{"compound": "TiO2 (rutile)", "system": "(100) film at -0.5% biaxial strain, space group Pnnm", "method": "r²SCAN+rVV10", "remark": "not checked against measurements", "mean Ti–X distance (X = bonded atom) [angstrom]": 1.951, "shortest bond distance involving titanium [angstrom]": 1.941, "effective coordination number (ECoN) of Ti": 6, "maximum displacement d_max of Ti from its ideal site [angstrom]": 0.00, "maximum displacement d_max of O from its ideal site [angstrom]": 0.02}